β-Si3N4(0001) surface with 6.0 NH2 and 6.0 NH groups per nm², surface N atom (bonded to 2 H, and to O of the adsorbate; accepting an H bond from N; 0.6 Å above the adsorbate-free surface's top heavy atom) beside reacted atomic O (turned into H2NO (with NH2 from the slab, on Si)), surface coverage 0.67 nm⁻²
functional: HSE06 ΔSCF on r2SCAN+rVV10 geometries
remark: its lab check passed, but had no case like this; other products may be lower; less sure, as electrons probably drifted into a level that the hole pulls down
E_B(N 1s) (adsorbate-free surface E_vac = 0, calibrated to one experimental line): 404.77 eV
N 1s chemical shift referenced to the substrate's own N 1s line: 4.33 eV